DFT results

crystal & functional & remark & adsorption-induced work-function shift ΔΦ at θ = 1/4 ML [eV] \\
\hline
O/Ni(1 ML)/Cu/Ni(111) system subjected to +4.8% strain & r2SCAN (our DFT code, free layers: 2, k points: 12, layers: 4) & may be unconverged & 0.81 \\
O adlayer on a monolayer Re film atop Ir on Pd(111) under an imposed strain of -3.5% & r2SCAN (our DFT code) & may be unconverged & 0.01 \\
O* on strained Hf(0001) (ε = +1.5%) & HSE06 (VASP, free layers: 2, layers: 6) & may be unconverged & -0.48 \\
O* on strained Re(0001) (ε = -2%) & the mean of r2SCAN and BEEF-vdW & may be unconverged & 0.10 \\
oxygen on a monolayer of Co on Re(0001) at -3% strain & r2SCAN (VASP, four layers) & may be unconverged & 0.65 \\
O* on strained Ni(111) (ε = +2%) & r2SCAN (our DFT code) & may be unconverged & 0.89 \\
O adlayer on a monolayer Ni film atop Cu on Fe(110) under an imposed strain of -4.9% & r2SCAN (our DFT code) & may be unconverged & 0.22 \\
O$_{ads}$ on Ir(111) covered with one monolayer of Ru & r2SCAN (VASP, four layers) & may be unconverged & 0.12 \\
O$_{ads}$ on Ni(111) covered with one monolayer of Fe & r2SCAN (our DFT code) & may be unconverged & 0.48 \\
oxygen on Zn(0001) at +6% strain & r2SCAN (our DFT code) & may be unconverged & 0.48 \\
O* on strained Cu(111) (ε = +1%) & HSE06 (our DFT code, free layers: 2, k points: 12, layers: 4) & may be unconverged & 1.25 \\
O adlayer on a monolayer Os film atop Pt on Re(0001) under an imposed strain of -2% & r2SCAN (our DFT code) & may be unconverged & 0.01 \\
O* on strained Rh(111) (ε = +3%) & r2SCAN (our DFT code) & may be unconverged & 0.36 \\
oxygen on a monolayer of Al on Re on Al(111) & the mean of r2SCAN and BEEF-vdW & may be unconverged & 0.55 \\